We ran band alignment in G0W0 (on r²SCAN's bands) on a (001) slab of GaOCl (gallium oxychloride) in P4/nmm and found that its ionization energy (G0W0) is 10.05 eV and its G0W0 electron affinity of the most stable surface is 4.41 eV.

When InP: the InP(110) surface with 2 O and 4 H added, and 1 P removed, structure 62b55e is calculated with PBEsol, the energy relative to the initial configuration is 0.17 eV.

When a (100) slab of intermetallic TmNi4In in F-43m is calculated with RPBE (remark: on (100), nearest to Ni), the DFT-RPBE CO dissociation barrier starting from the gas-phase molecule is 0.17 eV, the activation barrier Ea for CO(ads) dissociation calculated with the RPBE functional is 1.82 eV, the DFT-RPBE transition state energy for dissociative chemisorption of CO is 0.17 eV and the dissociative chemisorption energy of CO with fragments on neighbouring sites at the RPBE level is -0.94 eV.

We ran r²SCAN+U, scaled to measurement on the barium zinc bromide BaZnBr4 in Pbcn and found that its r2SCAN+U-derived photon energy of Mn(II) emission is 2.06 eV.

When a (11-22) slab of KAlSbH in P3m1 is calculated with r²SCAN+rVV10, the surface formation energy is 0.6 J/m^2.

We ran RPBE on a (10-10) slab of tungsten molybdenum carbide WMoC2 in P-6m2 and found that its DFT-RPBE N2 dissociation barrier starting from the gas-phase molecule is 0.13 eV, its activation barrier Ea for N2(ads) dissociation calculated with the RPBE functional is 1.04 eV, its DFT-RPBE transition state energy for dissociative chemisorption of N2 is 0.06 eV, its RPBE molecular adsorption energy of N2 is -0.98 eV and its dissociative chemisorption energy of N2 with fragments on neighbouring sites at the RPBE level is -0.64 eV.

We ran r2SCAN meta-GGA on a (110) slab of half-Heusler MgCuSb and found that its work function is 3.9 eV.

When a (331) slab of intermetallic Ti2RuPd in Fm-3m is calculated with r²SCAN+rVV10, the surface formation energy is 2.3 J/m^2.

We ran DFT (PBE) on the (103) surface of SrNi2Ge2 in I4/mmm (no spin) and found that its surface formation energy is 0.8 J/m^2.

When RaCuP in P63/mmc is calculated with r²SCAN+rVV10, the calculated Eg is 0.0 eV.

When intermetallic Ra3Ir4Sn4 in I-43m is calculated with r²SCAN+rVV10, the magnetization M is 0.0 μ_B/atom.

When intermetallic LiMgHfPd in P4/nmm is calculated with DFT (PBEsol), the ρ_calc is 7.09 g/cm^3 and the DOS(EF) is 0.57 per eV per atom.